First-principles data

crystal & method & remark & bond dissociation energy at 0 K [eV] \\
\hline
the gas-phase dissociation Mg(NHMe)(NEtMe) → Mg(NHMe) + NEtMe & B2GP-PLYP-D3(BJ)//ωB97X-D3(BJ) & not checked against measurements & 2.93 \\